First-principles data

crystal & symmetry & functional & remark & E$_{form}$ [eV per atom] \\
\hline
AlGa$_6$InN$_8$ & P$\bar{4}$2m & DFT (r2SCAN) & - & -0.67 \\
IrNiSrZn & R3m & DFT (LDA) & doubtful: it includes the strain energy of another functional's geometry & -0.19 \\
TiW2CN2 & Cm & DFT-PBEsol & - & -0.88 \\
HgMg$_2$O$_6$Zn$_3$ & C2 & BEEF-vdW & - & -1.56 \\